Calculated properties

With PBEsol, we obtain for the (001) surface of Co3Si [Cmcm] (5.5 Å film) a surface energy of 2.86 J/m2.

With LDA, we obtain for the (11-20) surface of Sr2PdGa3 [P-6m2] (8.7 Å film) (remark: doubtful: it includes the strain energy of another functional's geometry) a surface energy of 1.04 J/m2.

Calculations on the (110) facet of AlRhRuSi [F-43m, no. 216] (8.3 Å thick film) with r²SCAN yield a surface energy of 1.71 J/m2.

With r²SCAN, we obtain for the (010) facet of Zn4CdS5 [Imm2, no. 44] (9.6 Å thick film) a surface energy of 0.53 J/m2.

Calculations on the (11-20) facet of CoRh [P-3m1, no. 164] (7.8 Å thick film) with r²SCAN yield a surface energy of 2.37 J/m2.

Calculations on the (001) surface of SrMg2Ag [Cmcm] (12.6 Å film) with r²SCAN yield a surface energy of 0.79 J/m2.

Calculations on the (110) facet of InCuPtMg [F-43m, no. 216] (11.2 Å thick film) with r2SCAN-L (remark: doubtful: it includes the strain energy of another functional's geometry) yield a surface energy of 0.90 J/m2.

With BEEF-vdW, we obtain for the (10-10) facet of Pd2Ca6Ge [P-62m, no. 189] (13.4 Å thick film) (remark: doubtful: it includes the strain energy of another functional's geometry) a surface energy of 0.57 J/m2.

Calculations on the (110) surface of Pd2Au6Al [C2/m] (8.7 Å film) with PET-OMat-S (machine-learned potential) yield a surface energy of 1.04 J/m2.

Calculations on the (100) surface of La3Bi7 [Cmmm] (9.7 Å film) with LDA (remark: doubtful: it includes the strain energy of another functional's geometry) yield a surface energy of 0.59 J/m2.

With vdW-DF, we obtain for the (001) facet of AuPd2La [Pmma, no. 51] (13.7 Å thick film) (remark: doubtful: it includes the strain energy of another functional's geometry) a surface energy of 1.06 J/m2.

Calculations on the (101) facet of AlIn4Ti5 [P4/mmm, no. 123] (8.7 Å thick film) with SevenNet-l3i5 (machine-learned potential) yield a surface energy of 1.22 J/m2.

With HSE06, we obtain for the (10-10) surface of Ba6IrPt [R-3] (11.0 Å film) (remark: doubtful: it includes the strain energy of another functional's geometry) a surface energy of 0.33 J/m2.

With r²SCAN, we obtain for the (100) facet of Pt4Rh4Ru [I4/mmm, no. 139] (16.3 Å thick film) a surface energy of 2.36 J/m2.

Calculations on the (101) facet of NiNb2 [I4/mcm, no. 140] (11.4 Å thick film) with LDA (remark: doubtful: it includes the strain energy of another functional's geometry) yield a surface energy of 2.82 J/m2.

With LDA, we obtain for the (010) facet of Rb2HOBr [P2_1/m, no. 11] (11.0 Å thick film) (remark: doubtful: it includes the strain energy of another functional's geometry) a surface energy of 0.28 J/m2.